## PaP (Fm-3m)
DFT (r2SCAN) results
real part of the relative permittivity at 633 nm: 1.6
Im(ε) at 633 nm: 6.0

## orthorhombic Tm₆Ni₂Ga (Immm, No. 71)
DFT (r2SCAN) results
real part of the relative permittivity at 633 nm: -3.4
Im(ε) at 633 nm: 21

## monoclinic Cu₃Ag₂Au₂ (C2/m, No. 12)
DFT (r2SCAN) results
real part of the relative permittivity at 633 nm: -11
Im(ε) at 633 nm: 5.6

## Sr3Fe2TiO9 (P-3m1)
r2SCAN+U results
real part of the relative permittivity at 633 nm: 2.7
Im(ε) at 633 nm: 2.9

## orthorhombic NiSi₂ (nickel disilicide) (Cmce, No. 64)
DFT (r2SCAN) results
real part of the relative permittivity at 633 nm: 6.7
Im(ε) at 633 nm: 18

## tetragonal BaZr₂As₂O (P4/mmm, No. 123)
DFT (r2SCAN) results
real part of the relative permittivity at 633 nm: 5.7
Im(ε) at 633 nm: 6.5

## tetragonal Ni₇SiAs₂P₂ (I4/mmm, No. 139)
DFT (r2SCAN) results
real part of the relative permittivity at 633 nm: -9.9
Im(ε) at 633 nm: 24

## tetragonal RhIr₃ (I4/mmm, No. 139)
DFT (r2SCAN) results
real part of the relative permittivity at 633 nm: -26
Im(ε) at 633 nm: 37